| Crystal | Space group | Case | Functional | Result |
|---|---|---|---|---|
| C<sub>2</sub>N<sub>2</sub>S | Pbca, orthorhombic | - | HSE06+D3(BJ) | calculated E<sub>g</sub> 4.93 eV |
| NaNbO3 | P4mm | +5.4% shear strain between [001] and [110] | DFT-PBEsol | electron effective mass 0.49 m0 |
| CsCaSbCl<sub>6</sub> | P312, trigonal | biaxially strained by +1% in the (0001) plane | MGGAC | median of the energy distribution of optical transitions 8.864 eV |
| BiIrF<sub>6</sub> (bismuth iridium fluoride) | R-3, rhombohedral | - | MACE-MPA-0 (machine-learned potential) | Voigt–Reuss–Hill shear modulus 15.91 GPa; E<sub>VRH</sub> 38.78 GPa; second-order elastic constant C<sub>11</sub> 42.10 GPa; second-order elastic constant C<sub>12</sub> 7.53 GPa; second-order elastic constant C<sub>13</sub> 17.54 GPa; second-order elastic constant C<sub>33</sub> 38.43 GPa |